| compound | space group | system | functional | remark | result |
|---|---|---|---|---|---|
| rhombohedral BaTiO3 | R3m | interstitial H | DD-RSH-CAM | - | distance from the H atom to its nearest neighbour, O (charge +1) 0.95 Å; distance from the H atom to its nearest neighbour, O (charge 0) 0.95 Å |
| ordered PbZr<sub>0.5</sub>Ti<sub>0.5</sub>O<sub>3</sub> | No. 160 | hydrogen in an interstitial position | r²SCAN | - | distance from the H atom to its nearest neighbour, O (charge +1) 0.98 Å; distance from the H atom to its nearest neighbour, Zr (charge -1) 2.00 Å |
| rhombohedral yttrium oxyfluoride | - | hydrogen in an interstitial position | HSE | - | distance from the H atom to its nearest neighbour, O (charge +1) 0.96 Å |
| dysprosium oxide | No. 206 | hydrogen in an interstitial position | DD-RSH-CAM | this charge state isn't settled | distance from the H atom to its nearest neighbour, O (charge +1) 0.97 Å; distance from the H atom to its nearest neighbour, Dy (charge -1) 2.30 Å |
| wurtzite BeO | P63mc | interstitial H | DD-RSH-CAM | - | distance from the H atom to its nearest neighbour, O (charge +1) 0.94 Å; distance from the H atom to its nearest neighbour, Be (charge -1) 1.43 Å |